## L12 Fe₃Pt [Pm3̄m], (001) biaxial strain, ε∥ = +2%, ε⊥ = 0
PBE results
electronic density of states near the Fermi level (within about 0.2 eV): 1.094 states/eV per atom
average electron speed at the Fermi level: 2.803 10⁵ m/s
spin polarization near the Fermi level: -72.67 %
highest spin moment of any atom: 2.755 μB
mean biaxial stress (tension positive): 6.633 GPa
measured: unstrained Fe3Pt (ordered fcc, Pm-3m): ordered moment = 2.7 μB (for Fe)

## fcc Ca [Fm3̄m]
PBEsol results
electronic density of states near the Fermi level (within about 0.2 eV): 1.268 states/eV per atom
average electron speed at the Fermi level: 3.684 10⁵ m/s
orientationally averaged unscreened plasma frequency: 4.284 eV
orientation-averaged ρλ product: 11.78 10⁻¹⁶ Ω m²

## ZrVIrSi₂ [I4̄m2], in the ZrVCoSi₂ lattice
PBEsol results
electronic density of states near the Fermi level (within about 0.2 eV): 1.060 states/eV per atom
spin polarization near the Fermi level: 30.41 %
highest spin moment of any atom: 0.796 μB

## Pt2Mo-type VNi₂ [Immm], uniaxially strained by -1% along [010]
optB88-vdW results
electronic density of states near the Fermi level (within about 0.2 eV): 0.856 states/eV per atom
average electron speed at the Fermi level: 3.498 10⁵ m/s

## IrOS [Cmmm]
MS2 results
electronic density of states near the Fermi level (within about 0.2 eV): 0.534 states/eV per atom

## Ti2CN [R-3m], +3% uniaxial strain along [1-100]
PBEsol results
electronic density of states near the Fermi level (within about 0.2 eV): 0.343 states/eV per atom
average electron speed at the Fermi level: 5.790 10⁵ m/s

## AuInSeTe [R3m], uniaxially strained by +2.4% along [0001]
PBE results
electronic density of states near the Fermi level (within about 0.2 eV): 0.210 states/eV per atom
average electron speed at the Fermi level: 4.282 10⁵ m/s

## Sn₂Si₃C₄Ge [P3m1]
PBEsol results
electronic density of states near the Fermi level (within about 0.2 eV): 0.160 states/eV per atom

## BiVTe₄ [P6̄m2]
PBE+D3(BJ) results
electronic density of states near the Fermi level (within about 0.2 eV): 0.582 states/eV per atom
spin polarization near the Fermi level: -25.29 %
highest spin moment of any atom: 0.878 μB

## HfTiN2 [P4/mmm], at 6 GPa
PBEsol results
electronic density of states near the Fermi level (within about 0.2 eV): 0.382 states/eV per atom
average electron speed at the Fermi level: 7.804 10⁵ m/s

## C15 YFe2 [Fd-3m], -4.5% biaxial strain in the (111) plane, other dimensions held
PBE results
electronic density of states near the Fermi level (within about 0.2 eV): 0.857 states/eV per atom
spin polarization near the Fermi level: 3.77 %
highest spin moment of any atom: 1.675 μB
mean biaxial stress (tension positive): -13.53 GPa
measured: unstrained YFe2 (MgCu2 type, Fd-3m): ordered moment = 1.77 μB (for Fe)

## ordered Sn₀.₅Ge₀.₄Si₀.₁ [Cm], uniaxially strained by +3% along [010]
PBEsol results
electronic density of states near the Fermi level (within about 0.2 eV): 0.093 states/eV per atom
ΔE vs. the undeformed cell: 5.456 meV per atom
σ (uniaxial, tension positive): 2.101 GPa